DFT results

HSE06 hybrid DFT run on monoclinic HfO2 [P21/c], Ca on Hf's site next to interstitial F (remark: Ca_Hf–F_i(-1) can rearrange into a lower defect; the host may rearrange around Ca_Hf–F_i(-1); Ca_Hf–F_i can rearrange into a lower defect; the host may rearrange around Ca_Hf(0); F_i(+1) can rearrange into a lower defect; F_i can rearrange into a lower defect) finished: pairing energy (positive if bound) for Fermi level at the host's own trapped hole's level = 0.34 eV